Simulation summary

[DFT (PBE)] Ta3Ge2Si4 (space group C2): density of states within about 0.2 eV of the Fermi level = 0.380 states/eV per atom